Computed values

With MS2, we obtain for a 2D form of MoSe$_{2}$Te$_{2}$W in Cm (2-layer) an E$_{vac}$ − E$_{CBM}$ of 3.88 eV.
Calculations on the (11$\bar{2}$0) surface of BeCdTe$_{3}$Zn in P3m1 (8.5-Å-thick slab) with GGA-PBEsol yield an E$_{vac}$ − E$_{CBM}$ of 3.40 eV.
Calculations on the (100) surface of BiBO3 in P21/c (12.4 Å film) with HSE yield an E$_{vac}$ − E$_{CBM}$ of 1.65 eV.
Calculations on the (100) surface of H$_{4}$PdRb$_{2}$ in I4/mmm (12.0-Å-thick slab) with SOGGA yield an E$_{vac}$ − E$_{CBM}$ of 1.98 eV.
Calculations on the (110) surface of CsPdCl3 in Ibam (8.3 Å film) with LDA yield an E$_{vac}$ − E$_{CBM}$ of 4.56 eV.
Calculations on the (010) surface of Ga$_{4}$P$_{3}$Sb in Cm (7.9-Å-thick slab) with vdW-DF3-opt1 yield an E$_{vac}$ − E$_{CBM}$ of 4.22 eV.
Calculations on the (100) surface of CdAs2 in P21/c (9.6 Å film) with HSE yield an E$_{vac}$ − E$_{CBM}$ of 3.35 eV.
With HSE, we obtain for the (010) surface of CdO$_{3}$Zn$_{2}$ in Cc (5.0-Å-thick slab) an E$_{vac}$ − E$_{CBM}$ of 3.74 eV.
With r2SCAN+D3(BJ), we obtain for a neutral Se vacancy (3-fold site) in a sheet of ScSe$_{2}$ (36-atom supercell) an E$_{vac}$ − E$_{CBM}$ of 4.36 eV.
Calculations on a 2D form of STeW in Imm2 (2-layer) with r²SCAN yield an E$_{vac}$ − E$_{CBM}$ of 3.78 eV.
With r²SCAN, we obtain for the (100) surface of Hg$_{4}$S$_{5}$Zn in I$\bar{4}$m2 (8.1-Å-thick slab) an E$_{vac}$ − E$_{CBM}$ of 4.60 eV.
Calculations on the (100) surface of GeHfO$_{8}$Sn$_{2}$ in Cmmm (9.9-Å-thick slab) with optB86b-vdW yield an E$_{vac}$ − E$_{CBM}$ of 5.90 eV.
With r²SCAN, we obtain for the (101) surface of AlBaInTe$_{4}$ in P4/nbm (8.1-Å-thick slab) an E$_{vac}$ − E$_{CBM}$ of 3.83 eV.
With HSE, we obtain for the (001) surface of BeLiN in P2$_{1}$/c (7.1-Å-thick slab) an E$_{vac}$ − E$_{CBM}$ of 3.21 eV.
Calculations on the (010) surface of Cd$_{2}$Hg$_{2}$S$_{5}$Zn in Cm (8.1-Å-thick slab) with optB88-vdW yield an E$_{vac}$ − E$_{CBM}$ of 4.55 eV.
With HISS+SOC, we obtain for a 2D form of HfPt$_{2}$S$_{2}$Se$_{4}$ in C2/m (1 layer thick) an E$_{vac}$ − E$_{CBM}$ of 4.29 eV.